When SnZrBa2O6 [No. 123] ((001) plane strained biaxially by -1.2%) is calculated with DFT (r2SCAN), the mean electron effective mass is 0.32 m_e.